{"compound": "(100) Li2BaAs2 surface", "space_group": "I4/mmm, #139", "system": "11.2 Å thick", "method": "DFT-HSE06", "ionization energy [eV]": 2.87}
{"compound": "CsVI3", "space_group": "P63/mmc, #194", "method": "DFT-HSE06", "remark": "not the ground state", "lattice constant a [Å]": 8.277, "lattice constant c [Å]": 7.006, "lab value": "a = 8.124, c = 6.774 Å (BaNiO3 type, 293 K, neutron powder diffraction)"}
{"compound": "(100) MnAu2Sn6 surface", "space_group": "Immm, #71", "system": "9.0 Å thick", "method": "DFT-PBEsol", "work function [eV]": 4.31}
{"compound": "Sn4HgSe5", "space_group": "C2/m, #12", "method": "MS-B86bl", "density of states within about 0.4 eV of the Fermi level [states/eV per atom]": 0.236}
{"compound": "(001) SrMg2Rh surface", "space_group": "Cmcm, #63", "system": "16.0 Å thick", "method": "DFT-r2SCAN", "surface energy [J/m2]": 0.77}
{"compound": "IrGeP", "space_group": "Pmn21, #31", "system": "neutral Ge(Ir) center, 24-atom simulation cell", "method": "DFT (LDA)", "calculated gap between filled and empty levels [eV]": 0.000}
{"compound": "wolframite-type ScTaO4", "space_group": "P2/c", "system": "As substituting for O (next to 2 Sc and 1 Ta), 1 in 16", "method": "DFT-HSE06", "lattice constant a [Å]": 5.114, "lattice constant b [Å]": 6.087, "lattice constant c [Å]": 5.053, "mean distance from the doped site to its 3 nearest neighbours [Å]": 2.615, "change in volume per atom [%]": 9.790}
{"compound": "Nb2WSi6", "space_group": "C222", "method": "DFT-HSE06", "formation energy [eV/atom]": -0.52}
{"compound": "(100) TlHBr2 surface", "space_group": "I4/mcm, #140", "system": "14.7 Å thick", "method": "SevenNet-0 (machine-learned potential)", "remark": "doubtful: the reference from which the result counts may be unsound", "surface energy [J/m2]": -0.04}
{"compound": "CaAu2In", "space_group": "Fm-3m", "system": "Hg substituting for Au, 1 in 16", "method": "DFT (LDA)", "density of states within about 0.4 eV of the Fermi level [states/eV per atom]": 0.367}
{"compound": "LaIrAl", "space_group": "Pnma", "system": "(010) surface, 8.5 Å film", "method": "r2SCAN+SOC", "density of states within about 0.2 eV of the Fermi level [states/eV per atom]": 0.557}
{"compound": "Fe3Ge", "space_group": "Pm-3m", "system": "Zn substituting for Ge, 12.5% Zn", "method": "DFT-r2SCAN", "lattice constant a [Å]": 3.655, "mean distance from the doped site to its 12 nearest neighbours [Å]": 2.579, "change in volume per atom [%]": -0.916}
{"compound": "Sc2Ni3Sn2", "space_group": "R3m", "system": "neutral Ni vacancy (11-fold site), 28-atom cell, from the pure elements", "method": "GAM", "remark": "doubtful: it includes the strain energy of another functional's geometry", "formation energy [eV]": 1.29}
{"compound": "Al2O3 (alumina)", "space_group": "Cm, #8", "method": "DFT-HSE06", "calculated widest gap near the Fermi level [eV]": 6.066, "calculated gap between filled and empty levels [eV]": 6.066, "lab value": "Al2O3 (α (sapphire), R-3c): band gap = 8.8 eV"}
{"compound": "Ir3B2", "space_group": "Fdd2, #43", "system": "neutral V(B) center, Ir-rich case, periodic cell with 30 atoms", "method": "r2SCAN+SOC", "remark": "doubtful: it includes the strain energy of another functional's geometry", "formation energy [eV]": 1.38}
{"compound": "TiPt3S3Te3Se2", "space_group": "Cm, #8", "method": "EV93", "calculated band gap [eV]": 0.00}
{"compound": "(001) NbPtGe surface", "space_group": "Pnma, #62", "system": "3.7 Å thick", "method": "optB88-vdW", "work function [eV]": 4.35}
{"compound": "(10-10) Ta2PtAl3 surface", "space_group": "P63/mmc, #194", "system": "13.4 Å thick", "method": "PET-OMat-S (machine-learned potential)", "surface energy [J/m2]": 1.84}
{"compound": "Nb2WMo8", "space_group": "C2/m", "system": "(001) surface, 20.4 Å film", "method": "rev-vdW-DF2", "work function [eV]": 3.47}
{"compound": "YHBrI", "space_group": "P-3m1", "system": "sheet, 2 layers", "method": "r2SCAN+rVV10", "mean electron effective mass [m_e]": 1.46}
{"compound": "V4AuC2S", "space_group": "P-6m2, #187", "system": "Fe(V) center (site 2 of 2), 1/16 substitution", "method": "DFT-HSE06", "density of states within about 0.4 eV of the Fermi level [states/eV per atom]": 0.483}
{"compound": "PtTe", "space_group": "R-3m, #166", "system": "Sn(Pt) center, 1/14 substitution", "method": "HSE06+D3(BJ)", "substitution energy [eV]": 0.82}
{"compound": "Pb2AuI7", "space_group": "P-1", "system": "(100) surface, 17.3 Å film", "method": "DFT-PBEsol", "ionization energy [eV]": 5.84}
{"compound": "Hf2N2Se", "space_group": "Immm, #71", "method": "DFT-r2SCAN", "hole mass (harmonic mean over directions) [m_e]": 0.392}